{"compound": "Mo7RuN8", "space_group": "P-3m1", "method": "PET-OMat-S (machine-learned potential)", "formation energy [eV per atom]": -0.4}
{"compound": "Cs2HgO2", "space_group": "I4/mmm", "system": "neutral V_Cs, under -2% of biaxial strain in the (001) plane, 25-atom cell", "method": "GGA-PBE", "total spin moment m_s of the cell [Bohr magnetons]": 1, "highest spin moment of any atom [Bohr magnetons]": 0.091}
{"compound": "MgZn2Se3", "space_group": "P3m1", "system": "(11-20) surface, 4.1 Å film", "method": "GGA-PBEsol", "surface energy [J/m^2]": 0.4}
{"compound": "HfZr2TiO8", "space_group": "Pm", "system": "Cu_Ti, 1 in 4", "method": "GGA-PBE", "substitutional energy [eV]": 9.1}
{"compound": "gamma-TiAl", "space_group": "P4/mmm", "system": "Zr substituting for Ti, 12.5% Zr", "method": "GGA-PBE", "near-Fermi-level density of states (DOS, window half-width ≈ 0.4 eV) [states/eV per atom]": 0.856}
{"compound": "BiTeI", "space_group": "P63mc", "method": "r²SCAN+D4", "orientationally averaged effective hole mass (harmonic average) [m_0]": 0.808}
{"compound": "Mg2ZnPd", "space_group": "Fm-3m", "system": "(110) surface, 6.9 Å film", "method": "rev-vdW-DF2", "near-Fermi-level density of states (DOS, window half-width ≈ 0.2 eV) [states/eV per atom]": 0.422}
{"compound": "NiH", "space_group": "Fm-3m", "system": "(001) surface, 9.3 Å film", "method": "WC", "remark": "doubtful", "near-Fermi-level density of states (DOS, window half-width ≈ 0.2 eV) [states/eV per atom]": 0.535}
{"compound": "zinc silicon nitride (ZnSiN2)", "space_group": "R3m", "system": "(11-20) surface, 6.1 Å film", "method": "HSE06@PBE", "theoretical band gap [eV]": 2.7}
{"compound": "KF", "space_group": "Fm-3m", "method": "r²SCAN", "remark": "doubtful: it includes the strain energy of another functional's geometry", "formation energy [eV per atom]": -2.9, "measured": "formation enthalpy = -567.3 kJ/mol (298 K)"}
{"compound": "MgTaVO6", "space_group": "Amm2", "method": "GGA-PBEsol", "bulk modulus B [GPa]": 63}
{"compound": "rutile stannic oxide", "method": "LDA", "theoretical widest gap in the density of states around E_F [eV]": 0.653, "theoretical gap between the highest occupied and lowest unoccupied levels [eV]": 0.653, "measured": "band gap = 3.5 eV (n-type electrode)"}